DFT-r2SCAN gives YInTe2 (space group R-3m) a theoretical band gap of 0.21 eV.
DFT-r2SCAN gives the (100) surface of YPtSb (space group F-43m) an adsorption energy of whole H2 in r2SCAN of -0.18 eV.
DFT-r2SCAN predicts that TiTa8N (space group P4/nmm) has a density of 15.16 g/cm³, an energy above competing phases of 59 meV/atom, a cohesive energy of 7.65 eV/atom and a states at Fermi level of 0.96 per eV per atom.
DFT-r2SCAN predicts that MnFeGe (space group P-3m1) has an energy of formation of -0.06 eV per atom.